Relaxed structures from a DFT study of SiH(CH3)3 adsorbed on Mo(110) precovered with 10.7 O per nm²

They can include metastable forms and reference structures, such as a clean host or a free molecule. Learned potentials proposed many of the starting structures, and made any amorphous part.

A slab (C3H10Mo64O12Si), relaxed in rev-vdW-DF2 with the first 32 atoms held:
90
Lattice="10.9074 0 0 -3.6358 10.2836 0 0 0 25" pbc="T T F"
Mo 0 0 6
Mo 2.727 0 6
Mo 5.454 0 6
Mo 8.181 0 6
Mo -0.909 2.571 6
Mo 1.818 2.571 6
Mo 4.545 2.571 6
Mo 7.272 2.571 6
Mo -1.818 5.142 6
Mo 0.909 5.142 6
Mo 3.636 5.142 6
Mo 6.363 5.142 6
Mo -2.727 7.713 6
Mo 0 7.713 6
Mo 2.727 7.713 6
Mo 5.454 7.713 6
Mo 0.909 1.285 8.226
Mo 3.636 1.285 8.226
Mo 6.363 1.285 8.226
Mo 9.089 1.285 8.226
Mo 0 3.856 8.226
Mo 2.727 3.856 8.226
Mo 5.454 3.856 8.226
Mo 8.181 3.856 8.226
Mo -0.909 6.427 8.226
Mo 1.818 6.427 8.226
Mo 4.545 6.427 8.226
Mo 7.272 6.427 8.226
Mo -1.818 8.998 8.226
Mo 0.909 8.998 8.226
Mo 3.636 8.998 8.226
Mo 6.363 8.998 8.226
Mo -0.851 2.53 10.445
Mo 4.564 2.572 10.434
Mo 4.517 10.271 10.45
Mo 7.24 10.274 10.439
Mo 2.696 0.003 10.454
Mo 5.428 0.007 10.486
Mo 1.867 2.534 10.469
Mo 7.307 2.534 10.485
Mo -1.738 5.115 10.486
Mo 0.979 5.127 10.482
Mo 3.705 5.14 10.472
Mo 6.443 5.151 10.458
Mo -2.706 7.714 10.484
Mo 0.021 7.711 10.486
Mo 2.731 7.709 10.47
Mo 5.461 7.713 10.477
Mo 8.524 3.765 12.639
Mo 8.902 1.089 12.714
Mo 0.655 1.201 12.674
Mo 6.13 1.294 12.668
Mo 0.443 3.864 12.687
Mo 3.143 3.858 12.698
Mo 5.825 3.937 12.659
Mo -0.775 6.321 12.745
Mo 1.977 6.369 12.749
Mo 4.68 6.391 12.74
Mo 7.432 6.356 12.736
Mo -1.918 8.922 12.658
Mo 0.797 8.925 12.683
Mo 3.539 8.917 12.708
Mo 6.298 8.9 12.665
Mo 3.419 1.167 12.753
O -0.89 2.529 13.653
O 1.898 2.485 13.696
O 4.734 2.542 13.689
O 7.438 0.365 13.878
O 8.735 5.338 13.896
O 3.306 5.438 13.949
O 6.034 5.446 13.943
O -0.586 8.02 13.88
O 7.635 8.037 13.9
O 2.116 8.057 13.922
O 4.926 8.064 13.911
O 0.579 5.43 13.951
H 3.613 0.331 14.492
H 0.877 0.827 15.815
H -2.391 9.354 15.869
Si 3.33 0.445 16.049
H 3.122 2.925 16.14
C 1.518 0.057 16.272
H 0.573 8.422 16.305
H 4.817 2.421 16.361
H 1.884 9.617 16.439
C 3.774 2.169 16.599
C 0.837 9.41 16.706
H 1.293 0.051 17.352
H 3.649 2.229 17.693
H 0.763 9.376 17.805

A slab (C3H10Mo64O12Si), relaxed in rev-vdW-DF2 with the first 32 atoms held:
90
Lattice="10.9074 0 0 -3.6358 10.2836 0 0 0 25" pbc="T T F"
Mo 0 0 6
Mo 2.727 0 6
Mo 5.454 0 6
Mo 8.181 0 6
Mo -0.909 2.571 6
Mo 1.818 2.571 6
Mo 4.545 2.571 6
Mo 7.272 2.571 6
Mo -1.818 5.142 6
Mo 0.909 5.142 6
Mo 3.636 5.142 6
Mo 6.363 5.142 6
Mo -2.727 7.713 6
Mo 0 7.713 6
Mo 2.727 7.713 6
Mo 5.454 7.713 6
Mo 0.909 1.285 8.226
Mo 3.636 1.285 8.226
Mo 6.363 1.285 8.226
Mo 9.089 1.285 8.226
Mo 0 3.856 8.226
Mo 2.727 3.856 8.226
Mo 5.454 3.856 8.226
Mo 8.181 3.856 8.226
Mo -0.909 6.427 8.226
Mo 1.818 6.427 8.226
Mo 4.545 6.427 8.226
Mo 7.272 6.427 8.226
Mo -1.818 8.998 8.226
Mo 0.909 8.998 8.226
Mo 3.636 8.998 8.226
Mo 6.363 8.998 8.226
Mo 7.282 2.58 10.443
Mo 6.39 5.13 10.42
Mo 5.455 7.703 10.434
Mo 4.549 10.282 10.431
Mo 1.85 2.545 10.495
Mo -0.9 2.564 10.479
Mo 4.582 2.562 10.483
Mo -1.811 5.136 10.461
Mo 0.915 5.135 10.474
Mo 3.641 5.155 10.461
Mo 0.024 7.694 10.48
Mo 2.752 7.705 10.505
Mo 8.185 7.697 10.477
Mo -3.626 10.267 10.489
Mo -0.875 10.255 10.488
Mo 1.872 10.28 10.468
Mo 9.134 1.328 12.641
Mo 2.735 3.758 12.64
Mo 5.431 3.805 12.637
Mo 4.644 6.36 12.643
Mo 7.293 6.515 12.649
Mo 1.019 1.239 12.743
Mo 6.559 1.258 12.737
Mo 0.022 3.779 12.73
Mo 8.174 3.922 12.717
Mo -0.835 6.359 12.707
Mo 0.935 8.873 12.703
Mo 3.718 8.95 12.678
Mo -1.717 8.956 12.734
Mo 6.38 9.081 12.656
Mo 3.715 1.101 12.75
Mo 1.894 6.19 12.83
O 4.073 2.799 13.824
O 3.23 7.307 13.823
O 2.266 9.961 13.822
O 10.409 0.403 13.872
O 1.376 2.899 13.911
O 6.754 2.91 13.872
O 9.474 2.921 13.888
O 0.465 5.424 13.948
O 8.544 5.572 13.893
O -0.378 8.004 13.92
O 7.671 8.128 13.862
O 2.311 0.299 13.96
H 5.438 5.786 14.327
H 3.522 4.12 15.947
Si 5.219 5.944 15.925
H 6.244 8.211 15.934
H 4.451 8.315 15.941
H 2.727 5.723 15.989
H 6.649 3.929 16.215
H 7.634 5.414 16.208
C 3.59 5.143 16.346
C 5.319 7.762 16.326
C 6.685 4.977 16.549
H 3.517 5.078 17.445
H 5.33 7.872 17.423
H 6.668 4.99 17.651

A slab (C3H10Mo64O12Si), relaxed in rev-vdW-DF2 with the first 32 atoms held:
90
Lattice="10.9074 0 0 -3.6358 10.2836 0 0 0 25" pbc="T T F"
Mo 0 0 6
Mo 2.727 0 6
Mo 5.454 0 6
Mo 8.181 0 6
Mo -0.909 2.571 6
Mo 1.818 2.571 6
Mo 4.545 2.571 6
Mo 7.272 2.571 6
Mo -1.818 5.142 6
Mo 0.909 5.142 6
Mo 3.636 5.142 6
Mo 6.363 5.142 6
Mo -2.727 7.713 6
Mo 0 7.713 6
Mo 2.727 7.713 6
Mo 5.454 7.713 6
Mo 0.909 1.285 8.226
Mo 3.636 1.285 8.226
Mo 6.363 1.285 8.226
Mo 9.089 1.285 8.226
Mo 0 3.856 8.226
Mo 2.727 3.856 8.226
Mo 5.454 3.856 8.226
Mo 8.181 3.856 8.226
Mo -0.909 6.427 8.226
Mo 1.818 6.427 8.226
Mo 4.545 6.427 8.226
Mo 7.272 6.427 8.226
Mo -1.818 8.998 8.226
Mo 0.909 8.998 8.226
Mo 3.636 8.998 8.226
Mo 6.363 8.998 8.226
Mo 2.731 0 10.436
Mo 1.861 2.518 10.441
Mo 7.253 10.259 10.448
Mo 5.447 0.014 10.476
Mo -0.861 2.538 10.49
Mo 4.537 2.579 10.45
Mo 7.276 2.563 10.48
Mo -1.758 5.119 10.488
Mo 0.977 5.099 10.472
Mo 3.681 5.129 10.474
Mo 6.395 5.152 10.456
Mo -2.705 7.697 10.474
Mo 0.021 7.699 10.481
Mo 2.742 7.701 10.495
Mo 5.452 7.719 10.474
Mo 4.551 10.271 10.467
Mo 6.32 1.294 12.586
Mo 8.347 3.862 12.645
Mo -1.833 8.868 12.638
Mo 0.871 0.973 12.665
Mo 3.5 1.198 12.748
Mo 0.244 3.71 12.665
Mo 5.699 3.935 12.745
Mo 2.911 3.959 12.71
Mo -0.712 6.264 12.749
Mo 1.931 6.391 12.679
Mo 7.395 6.396 12.72
Mo 4.699 6.456 12.724
Mo 6.361 8.912 12.727
Mo 0.844 8.961 12.674
Mo 9.031 1.259 12.752
Mo 3.596 9.012 12.756
O 4.951 2.381 13.745
O 1.831 2.529 13.685
O 9.662 2.923 13.829
O 10.375 0.291 13.927
O 7.548 0.428 13.911
O 8.744 5.429 13.892
O 3.236 5.506 13.92
O 6.003 5.485 13.948
O -0.495 7.956 13.858
O 2.154 8.037 13.87
O 7.733 8.027 13.909
O 4.927 8.085 13.951
H 3.68 0.301 14.468
H 6.079 0.205 16.141
Si 3.603 0.431 16.056
H 2.546 2.686 16.126
H -1.482 8.69 16.144
H -2.466 10.173 16.083
H 4.327 2.813 16.213
H 1.655 8.896 16.241
C 3.457 2.227 16.537
C -1.55 9.727 16.499
C 1.586 9.944 16.565
H 3.396 2.28 17.637
H -1.653 9.712 17.596
H 1.673 9.975 17.663

A slab (C3H10Mo64O12Si), relaxed in rev-vdW-DF2 with the first 32 atoms held:
90
Lattice="10.9074 0 0 -3.6358 10.2836 0 0 0 25" pbc="T T F"
Mo 0 0 6
Mo 2.727 0 6
Mo 5.454 0 6
Mo 8.181 0 6
Mo -0.909 2.571 6
Mo 1.818 2.571 6
Mo 4.545 2.571 6
Mo 7.272 2.571 6
Mo -1.818 5.142 6
Mo 0.909 5.142 6
Mo 3.636 5.142 6
Mo 6.363 5.142 6
Mo -2.727 7.713 6
Mo 0 7.713 6
Mo 2.727 7.713 6
Mo 5.454 7.713 6
Mo 0.909 1.285 8.226
Mo 3.636 1.285 8.226
Mo 6.363 1.285 8.226
Mo 9.089 1.285 8.226
Mo 0 3.856 8.226
Mo 2.727 3.856 8.226
Mo 5.454 3.856 8.226
Mo 8.181 3.856 8.226
Mo -0.909 6.427 8.226
Mo 1.818 6.427 8.226
Mo 4.545 6.427 8.226
Mo 7.272 6.427 8.226
Mo -1.818 8.998 8.226
Mo 0.909 8.998 8.226
Mo 3.636 8.998 8.226
Mo 6.363 8.998 8.226
Mo 1.882 2.529 10.441
Mo 4.563 2.568 10.416
Mo 5.437 0.01 10.495
Mo 8.181 0 10.485
Mo -0.855 2.528 10.451
Mo 7.287 2.559 10.467
Mo -1.755 5.112 10.48
Mo 0.975 5.1 10.501
Mo 3.688 5.136 10.469
Mo 6.419 5.158 10.45
Mo -2.714 7.702 10.475
Mo 0.022 7.699 10.487
Mo 2.74 7.709 10.486
Mo 5.453 7.719 10.477
Mo -0.927 10.278 10.453
Mo 7.253 10.268 10.455
Mo 0.296 3.722 12.641
Mo 8.45 3.839 12.636
Mo 0.755 1.081 12.709
Mo 3.413 1.156 12.744
Mo 6.205 1.32 12.652
Mo 8.974 1.268 12.683
Mo 3.135 3.863 12.666
Mo 5.778 3.966 12.66
Mo -0.763 6.309 12.739
Mo 1.958 6.336 12.748
Mo 4.678 6.425 12.744
Mo 7.415 6.381 12.731
Mo -1.861 8.857 12.653
Mo 0.832 8.913 12.683
Mo 6.339 8.887 12.726
Mo 3.561 8.951 12.74
O 1.832 2.537 13.667
O 4.783 2.481 13.664
O 7.493 0.425 13.841
O 10.283 0.308 13.911
O 0.552 5.304 13.884
O 3.296 5.438 13.938
O 8.739 5.357 13.905
O 6.02 5.473 13.946
O -0.53 7.989 13.888
O 2.143 8.033 13.914
O 7.699 8.026 13.935
O 4.91 8.055 13.95
H 3.628 0.32 14.476
Si 3.542 0.459 16.06
H 2.515 2.73 16.1
H -2.532 10.21 16.087
H 6.018 0.22 16.176
H 4.294 2.833 16.189
H -1.549 8.726 16.156
H 1.584 8.914 16.244
C 3.417 2.261 16.519
C -1.616 9.765 16.506
C 1.516 9.958 16.58
H 3.356 2.33 17.618
H -1.72 9.755 17.604
H 1.588 9.976 17.68

A slab (C3H10Mo64O12Si), relaxed in rev-vdW-DF2 with the first 32 atoms held:
90
Lattice="10.9074 0 0 -3.6358 10.2836 0 0 0 25" pbc="T T F"
Mo 0 0 6
Mo 2.727 0 6
Mo 5.454 0 6
Mo 8.181 0 6
Mo -0.909 2.571 6
Mo 1.818 2.571 6
Mo 4.545 2.571 6
Mo 7.272 2.571 6
Mo -1.818 5.142 6
Mo 0.909 5.142 6
Mo 3.636 5.142 6
Mo 6.363 5.142 6
Mo -2.727 7.713 6
Mo 0 7.713 6
Mo 2.727 7.713 6
Mo 5.454 7.713 6
Mo 0.909 1.285 8.226
Mo 3.636 1.285 8.226
Mo 6.363 1.285 8.226
Mo 9.089 1.285 8.226
Mo 0 3.856 8.226
Mo 2.727 3.856 8.226
Mo 5.454 3.856 8.226
Mo 8.181 3.856 8.226
Mo -0.909 6.427 8.226
Mo 1.818 6.427 8.226
Mo 4.545 6.427 8.226
Mo 7.272 6.427 8.226
Mo -1.818 8.998 8.226
Mo 0.909 8.998 8.226
Mo 3.636 8.998 8.226
Mo 6.363 8.998 8.226
Mo 1.853 2.518 10.441
Mo -0.909 10.282 10.433
Mo 5.453 0.011 10.466
Mo -0.861 2.54 10.49
Mo 4.53 2.573 10.46
Mo 7.272 2.565 10.482
Mo -1.757 5.119 10.491
Mo 0.977 5.102 10.472
Mo 3.677 5.13 10.475
Mo 6.391 5.147 10.462
Mo -2.705 7.697 10.476
Mo 0.022 7.704 10.482
Mo 2.744 7.7 10.491
Mo 5.454 7.719 10.471
Mo 4.553 10.271 10.466
Mo 7.254 10.262 10.454
Mo 6.325 1.29 12.585
Mo 8.342 3.859 12.648
Mo -1.827 8.882 12.641
Mo 0.876 0.982 12.678
Mo 3.522 1.234 12.698
Mo 9.04 1.258 12.748
Mo 0.249 3.719 12.664
Mo 2.907 3.987 12.716
Mo 1.927 6.404 12.681
Mo 7.398 6.401 12.722
Mo 4.703 6.461 12.72
Mo 6.363 8.911 12.726
Mo 0.846 8.97 12.664
Mo 5.697 3.936 12.766
Mo -0.716 6.27 12.752
Mo 3.596 9.019 12.755
O 4.937 2.365 13.735
O 1.874 2.514 13.67
O 9.667 2.924 13.824
O -0.49 7.962 13.848
O 10.379 0.287 13.922
O 7.557 0.429 13.907
O 8.745 5.426 13.889
O 3.24 5.525 13.921
O 6.008 5.49 13.946
O 2.156 8.048 13.864
O 7.741 8.034 13.905
O 4.926 8.088 13.948
H 4.273 0.186 14.805
C 3.692 0.367 15.744
H 3.111 1.298 15.652
H -0.628 9.801 15.877
H 6.73 1.839 15.979
H 2.962 9.087 16.27
H 5.501 2.909 16.707
C 6.086 1.989 16.859
Si 4.987 0.493 17.132
C 2.359 9.199 17.184
H 1.716 8.311 17.273
H 6.744 2.147 17.727
H 3.049 9.205 18.041
H 4.209 0.66 18.402

A slab (Mo64O12), relaxed in rev-vdW-DF2 with the first 32 atoms held:
76
Lattice="10.9074 0 0 -3.6358 10.2836 0 0 0 25" pbc="T T F"
Mo 0 0 6
Mo 2.727 0 6
Mo 5.454 0 6
Mo 8.181 0 6
Mo -0.909 2.571 6
Mo 1.818 2.571 6
Mo 4.545 2.571 6
Mo 7.272 2.571 6
Mo -1.818 5.142 6
Mo 0.909 5.142 6
Mo 3.636 5.142 6
Mo 6.363 5.142 6
Mo -2.727 7.713 6
Mo 0 7.713 6
Mo 2.727 7.713 6
Mo 5.454 7.713 6
Mo 0.909 1.285 8.226
Mo 3.636 1.285 8.226
Mo 6.363 1.285 8.226
Mo 9.089 1.285 8.226
Mo 0 3.856 8.226
Mo 2.727 3.856 8.226
Mo 5.454 3.856 8.226
Mo 8.181 3.856 8.226
Mo -0.909 6.427 8.226
Mo 1.818 6.427 8.226
Mo 4.545 6.427 8.226
Mo 7.272 6.427 8.226
Mo -1.818 8.998 8.226
Mo 0.909 8.998 8.226
Mo 3.636 8.998 8.226
Mo 6.363 8.998 8.226
Mo 6.4 5.124 10.41
Mo 5.463 7.694 10.431
Mo 4.54 10.283 10.438
Mo 5.502 -0.001 10.465
Mo 1.85 2.547 10.495
Mo -0.9 2.562 10.478
Mo 4.586 2.56 10.487
Mo 7.279 2.58 10.451
Mo -1.813 5.136 10.465
Mo 0.917 5.143 10.483
Mo 3.644 5.157 10.46
Mo -2.72 7.694 10.481
Mo 0.018 7.697 10.476
Mo 2.734 7.716 10.501
Mo -3.628 10.265 10.486
Mo -0.876 10.257 10.488
Mo 9.127 1.323 12.638
Mo 2.738 3.771 12.645
Mo 4.657 6.363 12.557
Mo 3.712 1.107 12.749
Mo 1.013 1.239 12.737
Mo 0.019 3.777 12.728
Mo 5.437 3.828 12.659
Mo 8.169 3.929 12.726
Mo -0.836 6.36 12.704
Mo 7.269 6.504 12.671
Mo 0.938 8.884 12.698
Mo 3.736 8.937 12.668
Mo -1.719 8.957 12.731
Mo 6.386 9.079 12.655
Mo 6.541 1.253 12.769
Mo 1.903 6.183 12.881
O 4.085 2.797 13.814
O 3.312 7.254 13.807
O 2.3 9.922 13.819
O 10.408 0.403 13.863
O 1.381 2.898 13.9
O 6.766 2.9 13.869
O 9.475 2.916 13.878
O 0.459 5.412 13.948
O 8.555 5.572 13.887
O -0.371 8.006 13.907
O 7.671 8.121 13.856
O 2.309 0.303 13.951
